Calculations on BNb2 (Pnnm) with SG4 yield a density of states within about 0.4 eV of the Fermi level of 0.755 states/eV per atom.
With SevenNet-0+D3(BJ) (machine-learned potential), we obtain for Ba3CaLa2Nb2O12 (Pm) an energy of formation of -3.07 eV per atom.
With HSE06 hybrid DFT, we obtain for Ti2GaC (R-3m) (remark: doubtful: it includes the strain energy of another functional's geometry) an energy of formation of -0.87 eV per atom.
Calculations on neutral antisite S on the Se sublattice in a sheet of NbS3SeW (36-atom cell, from the pure elements) with r²SCAN+SOC (remark: doubtful: it includes the strain energy of another functional's geometry) yield a defect formation energy of -0.41 eV.
With HSE06 hybrid DFT, we obtain for a (11-20) slab of Co2IrNi (about 8 Å thick, with Rh for the outermost Co) a net moment of 1.26 μB per atom.
Calculations on the As3BGa2 (100) surface (I-4m2) (9.4 Å film) with MS-PBEl yield an ionization potential of 4.55 eV.
Calculations on BiGaHf2Pt2 (I-42d) with PET-MAD-S 1.6 (machine-learned potential) (remark: without LO-TO splitting) yield a top optical phonon of 197 cm⁻¹.
Calculations on the GaInNSb (100) surface (Pmn21) (7.6 Å film) with HISS yield a calculated band gap of 1.70 eV.
With DFT (PBEsol), we obtain for In replacing Sn in a sheet of HfS6Sn2 (1 in 8) a work function of 6.79 eV.
With HSE06+D3, we obtain for S3SeSn2 (P-1) (remark: doubtful: differences from other cells or methods may come from unequal k-meshes, smearings or other settings) a hole mass (harmonic mean over directions) of 0.637 m_e.
With DFT (PBEsol), we obtain for AsBi3S3 (P21/m) an energy of formation of -0.25 eV per atom.
With r2SCAN meta-GGA, we obtain for the Ga2GeRh2 (10-10) surface (P-3m1) (10.7 Å film) a density of states within about 0.2 eV of the Fermi level of 0.495 states/eV per atom.
Calculations on the (10-11) surface of YbHg2 (P6/mmm) (10.6 Å film) with HSE06 hybrid DFT yield a calculated band gap of 0.00 eV.
With rev-vdW-DF2, we obtain for a neutral S vacancy (site 4 of 4) in Mo3S8W (P-6m2) (48-atom cell, from the pure elements) a defect formation energy of 3.25 eV.
Calculations on the CdS2Se3Zn4 (11-20) surface (R3m) (4.0 Å film) with HSE06 hybrid DFT yield an ionization potential of 6.56 eV.
Calculations on P replacing S (6-fold site) in Bi3S2Te (P-3m1) (1 in 12) with SCAN+rVV10 yield a substitution energy of 1.28 eV.